First-principles data

Task: estimate the PBEsol on HSE06 geometries result for a nearest-neighbor $\mathrm{S_{O}}$–$\mathrm{Sc_{Hf}}$ pair in monoclinic hafnium oxide (P2$_{1}$/c) (charge 0, spin 1/2, on the O site with 3 Hf at a mean 2.08 Å, about C1 symmetry, nucleus: Hf with 6 O at 2.04 to 2.21 Å and 1 S at 2.85 Å, 2.85 Å from the atom with the most spin) (remark: this charge is never the stable one; the isotropic part lacks core polarization).
Answer: ¹⁷⁷Hf Fermi contact hyperfine interaction 8.43 MHz and dipolar ¹⁷⁷Hf hyperfine coupling constant T (A∥ = a$_{iso}$ + 2T) 2.80 MHz